PBEsol ΔSCF on r²SCAN+rVV10 geometries gives a surface O atom (bonded to Si, and to Al of the adsorbate; 0.7 Å below the adsorbate-free surface's top heavy atom; one of 2 alike) beside the adsorbed product of the step O-H* + (O)2AlMe* → (O)3Al* + CH4 (earlier: AlMe3 monomer binds at O-H and loses Me as CH4, then the grafted group loses Me as CH4 to another O-H) on OH-terminated amorphous SiO₂ (4.1 OH nm⁻²) (surface coverage 0.69 nm⁻²) (remark: its lab check passed, but had no case like this; one small patch, and a learned potential made the glass; the surface is metastable, as it has a lower form; the product may have lower forms) an O 1s core ionization energy (relative to the vacuum level of the surface with no adsorbate, calibrated using one experimental peak) of 537.95 eV and an E_B(O 1s) − E_B(substrate O 1s) of -0.21 eV. r²SCAN ΔSCF on r²SCAN+rVV10 geometries predicts that a surface O atom (bonded to 2 Al, and to Zr of the adsorbate; 0.7 Å below the adsorbate-free surface's top heavy atom) beside reacted Zr(NMe2)4 (turned into C8H25N4Zr (with H from the slab, on O)) on OH-terminated amorphous Al₂O₃ (7.2 OH nm⁻²) (surface coverage 0.45 nm⁻²) (remark: its lab check passed, but had no case like this; one small patch, and a learned potential made the glass; the surface is metastable, as it has a lower form; other products may be lower) has an O 1s core ionization energy (relative to the vacuum level of the surface with no adsorbate, calibrated using one experimental peak) of 535.38 eV, an E_B(O 1s) − E_B(substrate O 1s) of -0.66 eV, a ΔBE_initial(O 1s) vs. substrate peak of -0.41 eV and a final-state component of the O 1s CLS (referenced to the substrate line) of -0.25 eV. r²SCAN ΔSCF on r²SCAN+rVV10 geometries gives a surface O atom (bonded to H and 2 Hf; donating an H bond to O; 0.2 Å above the adsorbate-free surface's top heavy atom) beside reacted H2O (split into OH (on Hf) and H (on O)) on clean amorphous HfO₂ surface (surface coverage 0.84 nm⁻²) (remark: its lab check passed, but had no case like this; one small patch, and a learned potential made the glass; other products may be lower) an O 1s core ionization energy (relative to the vacuum level of the surface with no adsorbate, calibrated using one experimental peak) of 537.00 eV, an E_B(O 1s) − E_B(substrate O 1s) of 1.39 eV, a ΔBE_initial(O 1s) vs. substrate peak of 0.52 eV and a final-state component of the O 1s CLS (referenced to the substrate line) of 0.87 eV. r²SCAN ΔSCF on r²SCAN+rVV10 geometries predicts that a surface O atom (bonded to H and Zr, and to C of the adsorbate; donating an H bond to O; 0.5 Å above the adsorbate-free surface's top heavy atom) beside intact adsorbed acetone on (-111)-oriented monoclinic ZrO₂ after surface hydroxylation (4.5 × 10¹⁴ OH/cm² in bridging sites) (surface coverage 0.75 nm⁻²) (remark: its lab check passed, but had no case like this; a bond of the surface opens) has an O 1s core ionization energy (relative to the vacuum level of the surface with no adsorbate, calibrated using one experimental peak) of 537.16 eV, an E_B(O 1s) − E_B(substrate O 1s) of 2.50 eV, a ΔBE_initial(O 1s) vs. substrate peak of 1.24 eV and a final-state component of the O 1s CLS (referenced to the substrate line) of 1.26 eV.